Ag$_6$Cu in R$\bar{3}$m, no. 166, neutral silver vacancy defect (site 3 of 3), 28-atom host supercell / SOGGA / average DOS within approximately ±0.4 eV of the Fermi level 0.276 states/eV per atom
VPd6Cu2 in C2/m / PBEsol / average DOS within approximately ±0.4 eV of the Fermi level 0.916 states/eV per atom
Ba$_6$Ga$_5$N in R$\bar{3}$c, no. 167, neutral nitrogen on the gallium site (4-fold site), 24-atom host supercell / HSE06 / average DOS within approximately ±0.4 eV of the Fermi level 0.480 states/eV per atom
NaRuBi$_2$O$_6$ in R3, no. 146, neutral native sodium interstitial, 30-atom host supercell / MS0 / average DOS within approximately ±0.4 eV of the Fermi level 0.455 states/eV per atom
Hf3Zr3C2N4 in P3m1, O substituting for C (next to 6 Zr), 1 in 6 / HSE06 / average DOS within approximately ±0.4 eV of the Fermi level 0.225 states/eV per atom
CaCo$_2$BP in I4mm, no. 107, iron substitutional on cobalt, 1 in every 10 substituted / HSE06 / average DOS within approximately ±0.4 eV of the Fermi level 0.231 states/eV per atom
La$_7$YCo$_3$ in P3, no. 143, neutral oxygen in an interstitial position, 33-atom host supercell / r2SCAN (remark: doubtful: this method may have relaxed the cell to another structure than the given one) / average DOS within approximately ±0.4 eV of the Fermi level 0.992 states/eV per atom
ScHfIrCo in F$\bar{4}$3m, no. 216, neutral helium in an interstitial position, 32-atom host supercell / optPBE-vdW / average DOS within approximately ±0.4 eV of the Fermi level 0.626 states/eV per atom / spin polarization near E$_F$ 3.33 % / net spin magnetization integrated over the cell 6.318 μB / highest spin magnetic moment among all atomic sites 1.027 μB
TiIrAl$_3$ in Pm$\bar{3}$m, no. 221, neutral hydrogen in an interstitial position, 30-atom host supercell / r2SCAN / average DOS within approximately ±0.4 eV of the Fermi level 0.570 states/eV per atom / spin polarization near E$_F$ 59.48 % / net spin magnetization integrated over the cell 7.219 μB / highest spin magnetic moment among all atomic sites 0.906 μB
RhPtNiAl$_3$ in P4mm, no. 99, neutral rhodium vacancy defect, 24-atom host supercell / r2SCAN / average DOS within approximately ±0.4 eV of the Fermi level 0.400 states/eV per atom
Sc3SnO in Pm-3m, neutral Sn vacancy, 35-atom cell / LDA / average DOS within approximately ±0.4 eV of the Fermi level 0.851 states/eV per atom
Gd$_3$AlO in C222, no. 21 / PBEsol / average DOS within approximately ±0.4 eV of the Fermi level 1.023 states/eV per atom / highest spin magnetic moment among all atomic sites 6.921 μB